Computed values

NbWC2 [P4/mmm] / DFT (LDA) (remark: doubtful: it includes the strain energy of another functional's geometry) / mixing enthalpy with respect to Fm3̄m NbC and Fm3̄m WC: -15.13 meV atom⁻¹